scalar-relativistic ωB97M-V run on pair of neutral Ti and Ba atoms in vacuum, zero of energy at infinitely separated atoms, lowest electronic state obtained (remark: not checked against measurements) finished: pair potential V(r) at r = 0.7 Å = 637.2 eV, pair potential V(r) at r = 0.8 Å = 403.4 eV, pair potential V(r) at r = 0.9 Å = 266.5 eV, pair potential V(r) at r = 1 Å = 176.7 eV, pair potential V(r) at r = 1.1 Å = 116.3 eV, pair potential V(r) at r = 1.2 Å = 78.54 eV
HSE06-D3(BJ)//r2SCAN+rVV10 run on H-covered (000-1) surface of 4H-SiC, reaction SiHCl(g) + H* → SiH2Cl* (insertion in a surface bond) at a surface C atom, 0.98 nm² surface cell (remark: not checked against measurements) finished: E_ads of the unreacted molecule (negative = bound) = -0.54 eV, energy of the product relative to the separated reactants = -2.76 eV
r2SCAN with HSE06 band edges + a polaron self-interaction correction run on tetragonal BaTiO3 (space group P4mm), Zn on Ba's site (remark: the perfect host is probably unstable at 0 K; not converged with the cell's size; may be too deep; the host's gap is unsure; the carriers probably lie mostly on the host's atoms) finished: (1+/0) charge transition level above the VBM = 0.58 eV, (1+/0) charge transition level below the CBM = 2.73 eV
optB88-vdW//r2SCAN+rVV10 run on Si(110) at 1 ML H coverage (one H on every top-layer Si), reaction Si-H* + B2H6 → Si-B2H5* + H2, 1.25 nm² supercell (remark: not checked against measurements) finished: reaction energy to the fully separated products, referenced to the separated reactants = 0.05 eV
PBE0-D3(BJ)/SMD//B3LYP-D4 run on wet-etch step in which aqueous NH2OH, reacting through its O, breaks the Ge-O bond of Ge(OH)3-OGe(OH)3 (cluster model for GeO2), explicit solvation by 3 further H2O, 1 mol dm⁻³ etchant, by an associative mechanism (remark: this method missed its lab check) finished: Gibbs free energy of association of the separated reactants into the reactant complex at 25 °C = 4.4 kJ/mol, Gibbs free energy of the first transition state (Ge-O bond formation) relative to the separated reactants at 25 °C = 26.4 kJ/mol, ΔG of the first intermediate (adduct) vs. separated reactants at 25 °C = 7.9 kJ/mol, G(TS2) − G(separated reactants) for H transfer at 25 °C = 49.3 kJ/mol, Gibbs free energy change from the separated reactants to the second intermediate, an adduct, at 25 °C = 44.4 kJ/mol, G_rel of the 3rd TS (Ge-O bond-breaking step, T = 25 °C, zero at isolated reactants) = 53.3 kJ/mol
ωB97M-V//ωB97X-D3(BJ) run on gas-phase ion-pair formation e⁻ + Fe(CO)4(NCMe) → Fe(CO)4⁻ + MeCN⁺ + e⁻, NCMe: acetonitrile (remark: not checked against measurements; the double hybrid and the other functionals disagree) finished: thermochemical threshold at 0 K = 10.79 eV
PBEsol run on ZnO (zinc oxide) (space group P6_3mc), wurtzite, uniaxial tension along [0001], all other stress components relaxed finished: true tensile stress at 1% strain = 1.49 GPa, true tensile stress at 2.5% strain = 3.89 GPa, true tensile stress at 5% strain = 8.21 GPa, true tensile stress at 7.5% strain = 12.9 GPa, true tensile stress at 10% strain = 17.6 GPa, true tensile stress at 12.5% strain = 22.2 GPa
PBEsol ΔSCF on r2SCAN+rVV10 geometries run on clean NiAl(110), surface Al atom (bonded to 6 Ni and 2 Al, and to F of the adsorbate; 0.1 Å above the adsorbate-free surface's top heavy atom) beside reacted CF2 (split into CF (on Al and Ni) and F (on Al)), surface concentration Γ = 1.08 nm⁻² (remark: its lab check passed, but had no case like this; other products may be lower) finished: aluminum 2p3/2 core-electron binding energy shift (ΔCEBE) from the same level in the substrate = 0.47 eV
harmonic transition-state theory on r2SCAN+rVV10//rev-vdW-DF2 run on SiBrCl3_ads → SiBrCl2_ads + Cl_ads on silicon-terminated Mo3Si(110) (remark: the same calculation in rev-vdW-DF2 missed its lab check on barriers; an adsorbed state has a lower form, perhaps behind a barrier; DFT didn't follow the whole path) finished: base-10 logarithm of the forward reaction rate constant in s⁻¹ at 200 °C = 9.5, base-10 logarithm of the forward reaction rate constant in s⁻¹ at 300 °C = 10.0, base-10 logarithm of the forward reaction rate constant in s⁻¹ at 400 °C = 10.3
transition-state theory on optB88-vdW//r2SCAN+rVV10 run on amorphous HfO2 with 6.7 OH per nm², reaction OH* + FC6H4NH2 → C6H5FN* + H2O, 1.19 nm² cell, gas at 10 Pa (remark: r2SCAN+rVV10 missed its lab check on sticking probabilities; a lower path may exist; one patch of a glass that a learned potential made) finished: Arrhenius activation energy E_a with the adsorbed state as initial state, T = 250 °C = 0.93 eV, lg(k/s⁻¹) for the reaction starting from the adsorbed state, 250 °C = 4.2, log10 of the reactive uptake coefficient at 250 °C = -6.0
r2SCAN run on W (tungsten) (space group Im-3m), vacancy-trapped oxygen, O in 5-fold W coordination finished: O LVM energy (lowest of 3 modes, fixed host) = 41 meV, O vibrational energy ħω (middle of three modes, frozen host lattice) = 41 meV, energy of the highest of the three local vibrational modes of O in a frozen host lattice = 63 meV
r2SCAN run on amorphous InGaZnO4 generated with a cooling rate of 3 K/ps, Zn atom (bonded to 4 O; 2.43 Å from the defect) at interstitial H (charge -1; as H on metal; nearest metals Ga at 1.6 Å, Zn at 2.0 Å, Zn at 2.4 Å, Ga at 3.1 Å and Zn at 3.1 Å) (remark: such values missed their lab check; a learned potential made the glass; usually not the lowest form at this charge) finished: nuclear quadrupole coupling constant C_Q of ⁶⁷Zn = 21.5 MHz, electric-field-gradient (EFG) asymmetry η = 0.40
HISS run on Si dangling bond (O_3≡Si•) near the nitrided SiO2/Si(001) interface, distance from interface 1 into the amorphous SiO2: 5.9 Å (remark: one site in one model; the same calculation in HSE06 missed its lab check) finished: E_t − E_v (+1/0), Si = 0.38 eV
ωB97M-V/SMD//B3LYP-D4 run on second transition state in the aqueous cleavage of the Si-N bond of Si(OH)3-NHSiH3 (a cluster model of silicon nitride) by HF with H3PO4, 3 further explicit waters, etchant at 1 mol/L, its parts already together, associative path; at this point: Si-N breaks finished: Si(central)–N(leaving) Wiberg index = 0.17, central Si atomic charge (IAO) = 1.96 e, leaving N atom charge (IAO) = -1.00 e
harmonic transition-state theory on rev-vdW-DF2 run on surface reaction SiH2CH3_ads → CH3_ads + SiH2_ads on TaSi2(10-12), Si termination (remark: this method missed its lab check on barriers) finished: base-10 logarithm of the forward reaction rate constant in s⁻¹ at 200 °C = 1.7, base-10 logarithm of the forward reaction rate constant in s⁻¹ at 300 °C = 3.7, base-10 logarithm of the forward reaction rate constant in s⁻¹ at 400 °C = 5.1, log10 of the backward rate constant in site⁻¹ s⁻¹ at 300 °C and unit coverages = 3.8
r2SCAN run on α-Si3N4 (space group P31c), interstitial C finished: Bader charge of the C atom in charge state +4 = 1.31 e, Bader charge of the C atom in charge state +2 = 0.45 e, Bader charge of the C atom in charge state +1 = -0.28 e, Bader charge of the C atom in charge state 0 = -0.63 e, Bader charge of the C atom in charge state -2 = -2.03 e
r2SCAN+rVV10//rev-vdW-DF2 run on reaction IrCp(CO)2(g) → Ir(s) + 19/4 C(s) + CO2(g) + 5/4 CH4(g) (remark: this method missed its lab check, putting depositions too far uphill) finished: E_elec(products) − E_elec(reactants) = -3.79 eV, Δ_rG at 200 °C, p_i = 1 bar for every gas = -4.25 eV, Δ_rG at 300 °C, p_i = 1 bar for every gas = -4.34 eV, Δ_rG at 400 °C, p_i = 1 bar for every gas = -4.42 eV
r2SCAN run on coherent interface of W(001) with TiN(001), 1:1 heterointerface supercell, azimuthal angle 0°, misfit strain of 5.9% and 5.9% accommodated in TiN (remark: an idealized interface; the partner is strained, as a thick film wouldn't be; a lower structure may exist) finished: nearest-neighbor W-N distance across the interface = 2.02 angstrom, nearest-neighbor W-Ti distance across the interface = 2.93 angstrom
PBEsol on r2SCAN geometries run on GaSb (space group F-43m), coherent twin boundary on (111), a rotation twin, under 3% tensile strain along the plane's normal, counting the work against that constant stress finished: fault-induced potential step ΔV (electron potential energy), crossing towards the cation face = -0.012 eV
HSE06 run on F on O's site in amorphous In-Ga-Zn oxide (In:Ga:Zn = 3:1:1), at an O site originally bonded to Ga at 1.83 Å, In at 2.07 Å, In at 2.20 Å, Fermi level at the conduction band minimum, against ½F2 and ½O2 (remark: a learned potential made the glass; not checked against measurements; one site in one model; includes a lasting rearrangement of the glass) finished: E_f (q = -1) = 1.42 eV
ωB97M-V//ωB97X-D3(BJ) run on gas-phase dissociation GeH2Et2⁺ → GeHEt2⁺ + H (remark: not checked against measurements) finished: fragmentation energy at 0 K = 1.14 eV
LAK on r2SCAN geometries run on a-InZnO (In:Zn = 2:1), O atom (bonded to 3 In; 2.42 Å from the defect) at interstitial H (charge -1; as H on metal; nearest metals In at 1.8 Å, In at 2.1 Å, In at 2.7 Å, Zn at 3.1 Å and Zn at 3.4 Å) (remark: such values missed their lab check; a learned potential made the glass; usually not the lowest form at this charge; the sign means little, as η is near 1) finished: nuclear quadrupole coupling constant C_Q of ¹⁷O = 4.15 MHz
PBEsol ΔSCF on HSE06 geometries run on HfO2/SiO2 on Si0.75Ge0.25(001) pseudomorphically strained to Si, O atom (bonded to 1 Si at 1.64 Å and 1 Hf at 1.96 Å with an angle of 128°; 2.0 Å into the amorphous SiO2 from the SiO2/HfO2 interface nearest the channel's upper face) in a stack (remark: atoms' shifts narrowly missed their lab check; one small model of the interface; the alloy is an ordered stand-in; a final state kept from drawing electrons into an empty level) finished: O 1s binding energy shift with respect to the average peak position within the amorphous SiO2 on the upper surface of the channel = -0.65 eV, initial-state O 1s CLS vs. the mean line inside a-SiO2 on the upper channel face = -0.14 eV, final-state (FS) part of the oxygen 1s photoemission shift, measured from the average line inside the amorphous SiO2 atop the channel = -0.51 eV
rev-vdW-DF2 run on the reaction AlH(N(CH3)2)2* → Al(N(CH3)2)2* + H* on Al-terminated RuAl(100) finished: stretched Al-H bond length in the TS geometry (bond breaking) = 3.42 angstrom, imaginary frequency of the transition state (magnitude, rigid slab) = 232 cm-1, q_Bader(ads) at the TS = -0.99 e, change in forward activation energy on including zero-point energy = -0.10 eV